{"compound": "acetylacetone (enol) adsorbed on amorphous HfO2 with 6.7 OH per nm²", "system": "associative (non-dissociative) adsorption at 0.84 nm⁻²", "method": "HSE06-D3//r2SCAN+rVV10", "remark": "not checked against measurements; one small patch, and a learned potential made the glass", "E_slab+ads − E_slab − E_ads,free [eV]": -1.46}
{"compound": "TiBr₄ adsorbed on the (0001) face of β-Si₃N₄ carrying 6.0 × 10¹⁴ cm⁻² NH₂ and 6.0 × 10¹⁴ cm⁻² NH", "system": "associative (non-dissociative) adsorption at 0.67 nm⁻²", "method": "RPBE-D3//r2SCAN+rVV10", "remark": "not checked against measurements", "E_slab+ads − E_slab − E_ads,free [eV]": -0.86}
{"compound": "Ru(cymene)(chd) adsorbed on Ru(0001) precovered with 10.1 H per nm²", "system": "1.59 nm² cell, chd: 1,3-cyclohexadiene, cymene: p-cymene", "method": "r2SCAN+rVV10//rev-vdW-DF2", "remark": "the same calculation in rev-vdW-DF2 missed its lab check on clean surfaces; the search may have missed a lower arrangement of the layer", "chemisorption or physisorption energy (negative if bound) [eV]": -1.88, "change in adsorbate binding energy from the clean surface (positive = weakened, negative = strengthened) [eV]": 0.46}
{"compound": "NH₃ adsorbed on the clean, buckled-dimer Si(100)-p(2×2) surface", "system": "associative (non-dissociative) adsorption at 0.85 nm⁻²", "method": "ωB97M-V//r2SCAN+rVV10", "remark": "the same calculation in r2SCAN+rVV10 missed its lab check", "E_slab+ads − E_slab − E_ads,free [eV]": -1.71}